Simulation summary

compound & space group & system & theory & average volume per atom [A^3/atom] \\
\hline
Bi4As2Se3 & No. 164 & - & r2SCAN+D4 & 28 \\
Sr2MgIrO6 & No. 87 & - & DFT-HSE06 & 12 \\
BiNbO3 & P21 & - & r2SCAN+rVV10 & 17 \\
EuNi3N3 & P4/nmm & - & DFT-r2SCAN & 17 \\
Fe2Co2B & No. 63 & - & DFT-r2SCAN & 10 \\
W2N3 & No. 193 & no spin & DFT-r2SCAN & 11 \\
ScNbF7 & No. 74 & - & HSE06+D3 & 16 \\
Sc2Si2N4Se & No. 148 & - & r2SCAN+rVV10 & 13 \\